{"formula": "ordered Cu3PSe2.5S1.5", "sg": "Pm", "xc": "r2SCAN", "ρ [g/cm3]": 5.08, "decomposition energy (negative if stable) [meV/atom]": 1}
{"formula": "Al1 Ge1 Te1", "sg": "R-3m", "xc": "vdW-DF3-opt2", "ρ [g/cm3]": 4.45, "decomposition energy (negative if stable) [meV/atom]": -29}
{"formula": "Ag1 Pt7 Y6", "sg": "R-3", "xc": "MS2", "ρ [g/cm3]": 11.72, "DOS at the Fermi level [per eV per atom]": 0.56}
{"formula": "MoB6O12", "sg": "R-3", "xc": "r²SCAN+rVV10", "ρ [g/cm3]": 2.48, "cohesive energy per atom [eV atom⁻¹]": 6.48}
{"formula": "Ac1 Na1 Te2", "sg": "R-3m", "xc": "r²SCAN+rVV10", "ρ [g/cm3]": 5.78, "cohesive energy per atom [eV atom⁻¹]": 4.15}
{"formula": "CaLaSnSbO7", "sg": "Imma", "xc": "r2SCAN", "ρ [g/cm3]": 6.02, "decomposition energy (negative if stable) [meV/atom]": -25, "cohesive energy per atom [eV atom⁻¹]": 5.49}
{"formula": "Au2 Hg2 In1 Pd9 Sb2", "sg": "P4mm", "xc": "r2SCAN", "ρ [g/cm3]": 12.97, "decomposition energy (negative if stable) [meV/atom]": 64, "cohesive energy per atom [eV atom⁻¹]": 3.57, "DOS at the Fermi level [per eV per atom]": 0.51}
{"formula": "K2 La2 Se3", "sg": "R-3m", "xc": "r²SCAN+rVV10", "ρ [g/cm3]": 3.92, "decomposition energy (negative if stable) [meV/atom]": 25, "cohesive energy per atom [eV atom⁻¹]": 4.46, "DOS at the Fermi level [per eV per atom]": 0.39}
{"formula": "Co6 Ti1 W1", "sg": "P4/mmm", "xc": "r2SCAN", "ρ [g/cm3]": 10.68, "decomposition energy (negative if stable) [meV/atom]": 94, "cohesive energy per atom [eV atom⁻¹]": 5.13, "DOS at the Fermi level [per eV per atom]": 0.51}
{"formula": "Ge20 Si11 Sn1", "sg": "I-42m", "xc": "r2SCAN", "ρ [g/cm3]": 4.42, "decomposition energy (negative if stable) [meV/atom]": 20, "cohesive energy per atom [eV atom⁻¹]": 4.11}
{"formula": "N8 Nb2 Te1 Ti6", "sg": "Cmmm", "xc": "r2SCAN", "ρ [g/cm3]": 5.50, "cohesive energy per atom [eV atom⁻¹]": 6.35, "DOS at the Fermi level [per eV per atom]": 0.425}
{"formula": "Mn1 N1 O2 Ta1", "sg": "Cc", "xc": "r²SCAN+rVV10", "ρ [g/cm3]": 8.20, "decomposition energy (negative if stable) [meV/atom]": 62, "cohesive energy per atom [eV atom⁻¹]": 6.55}
{"formula": "As26 Ga27 N1", "sg": "P1", "xc": "r2SCAN", "ρ [g/cm3]": 5.33, "decomposition energy (negative if stable) [meV/atom]": 28, "cohesive energy per atom [eV atom⁻¹]": 3.32}
{"formula": "MnGeO4", "sg": "P4/m", "xc": "r2SCAN", "ρ [g/cm3]": 4.70, "decomposition energy (negative if stable) [meV/atom]": 43, "cohesive energy per atom [eV atom⁻¹]": 4.95}
{"formula": "LuCuO2", "sg": "R-3m", "xc": "r2SCAN", "ρ [g/cm3]": 7.76, "decomposition energy (negative if stable) [meV/atom]": 31, "cohesive energy per atom [eV atom⁻¹]": 6.05}
{"formula": "Hf1 Te4", "sg": "P2_1/m", "xc": "r²SCAN+rVV10", "ρ [g/cm3]": 6.90, "cohesive energy per atom [eV atom⁻¹]": 3.91}
{"formula": "FeB-type LaSi", "sg": "Pnma", "xc": "r2SCAN", "ρ [g/cm3]": 5.35, "decomposition energy (negative if stable) [meV/atom]": -28, "cohesive energy per atom [eV atom⁻¹]": 5.10, "DOS at the Fermi level [per eV per atom]": 0.70, "experiment": "density = 5.386 g/cm³ (orthorhombic, X-ray density)"}
{"formula": "Mg2 Rh2 Zr1", "sg": "I4/mmm", "xc": "r2SCAN", "ρ [g/cm3]": 6.64, "decomposition energy (negative if stable) [meV/atom]": 5, "cohesive energy per atom [eV atom⁻¹]": 4.67, "DOS at the Fermi level [per eV per atom]": 0.37}
{"formula": "Cu1 Ga1 Mg30 O72 V16", "sg": "P3", "xc": "r2SCAN", "ρ [g/cm3]": 3.96, "decomposition energy (negative if stable) [meV/atom]": 78, "cohesive energy per atom [eV atom⁻¹]": 5.54}
{"formula": "Cu2In2Sn", "sg": "I4/mmm", "xc": "r2SCAN", "ρ [g/cm3]": 8.12, "decomposition energy (negative if stable) [meV/atom]": 218, "cohesive energy per atom [eV atom⁻¹]": 3.00, "DOS at the Fermi level [per eV per atom]": 0.31}
{"formula": "Br1 Te1 Y1", "sg": "Pnma", "xc": "r²SCAN+rVV10", "ρ [g/cm3]": 5.24, "cohesive energy per atom [eV atom⁻¹]": 4.57}
{"formula": "FeVSi22O48", "sg": "P1", "xc": "r2SCAN", "ρ [g/cm3]": 2.67, "cohesive energy per atom [eV atom⁻¹]": 6.38}
{"formula": "La3Fe4Si2B2I", "sg": "I-4m2", "case": "no spin", "xc": "r2SCAN", "ρ [g/cm3]": 6.09, "cohesive energy per atom [eV atom⁻¹]": 4.89, "DOS at the Fermi level [per eV per atom]": 0.932}
{"formula": "N12 Zr11", "sg": "R-3m", "xc": "r2SCAN", "ρ [g/cm3]": 6.83, "decomposition energy (negative if stable) [meV/atom]": 170, "cohesive energy per atom [eV atom⁻¹]": 6.96, "DOS at the Fermi level [per eV per atom]": 0.26}